compound, symmetry, case, method, remark, result
"Si₂H₆(ads) → SiH₃SiH₂(ads) + H(ads) on MoSi₂(112) (tetragonal, Si termination, Cl precoverage 8.1 nm⁻²)", -, periodic surface cell of 1.24 square nanometres, r2SCAN+rVV10//rev-vdW-DF2, "the same calculation in rev-vdW-DF2 missed its lab check on clean surfaces' barriers; the layer has a lower arrangement that the search missed; the saddle has no imaginary mode on a rigid slab; the surface itself rearranges; the layer rearranges into a higher form than its reference, and a lower one may exist; may include a further rebuilding of the surface", "E_TS relative to the gas-phase reactant 0.41 eV; transition-state destabilization relative to the clean surface, both energies referenced to the gas (positive = less stable) 0.37 eV"
"fluorinated α-Al₂O₃(0001), θ(F) = 15.3 nm⁻²", -, "ligand transfer F* + Al(CH3)3 → CH3* + AlF(CH3)2, which hands CH3 to a top Al atom (originally bonded to 3 O and 3 F; already with 2 CH3 in place of as many F), in-plane supercell area: 1.37 nm2", r2SCAN+rVV10, other bonds change too; the saddle may be that of another motion, "zero-point vibrational energy correction to the barrier from the adsorbed state -0.02 eV; zero-point energy correction to the transition-state energy, relative to the separated reactants -0.01 eV"
HfZrO4, Pc, "vacancy of O next to a vacancy of Zr, on the O site with 1 Hf + 2 Zr neighbours at a mean 2.11 Å, net spin 1 μB at charge -1 and 0 μB at charge -2", HSE, one charge is never the lowest (negative U); such values missed their lab check, "Franck–Condon shift d_FC in charge state -1, from the geometry of charge state -2 1.22 eV; dimensionless Huang–Rhys coupling constant S for the defect relaxing in charge state -1 from its charge -2 geometry 36; effective phonon energy ħΩ in charge state -1, along the -1/-2 configuration coordinate 28 meV; Franck–Condon shift d_FC in charge state -2, from the geometry of charge state -1 1.57 eV; dimensionless Huang–Rhys coupling constant S for the defect relaxing in charge state -2 from its charge -1 geometry 47; effective phonon energy ħΩ in charge state -2, along the -1/-2 configuration coordinate 29 meV"
monoclinic zirconia, -, "Fe-on-Zr substitution, charge -2, spin 2, about C1 symmetry, nucleus: O with 2 Zr at 1.99 to 2.07 Å and 1 Fe at 2.11 Å, 2.11 Å from the atom with the most spin", HSE, -, atomic p spin population ρ_p (PAW sphere) 0.021 electrons